DFT results

HISS predicts that interstitial H near the interface of Al2O3 on Al0.25Ga0.75N(0001) (4.6 Å into the amorphous Al2O3 from interface 2, the N face, (000-1), of Al0.25Ga0.75N against Al2O3, bonded to 1 O at charge +1, bonded to 2 Al at charge -1) (remark: one site in one model; shallow levels aren't counted; its depth differs with its charge) has an energetically favoured charge state with EF at the top of the Al0.25Ga0.75N valence band of 1 e and a thermodynamically stable charge state at EF = E_CBM in Al0.25Ga0.75N of -1 e.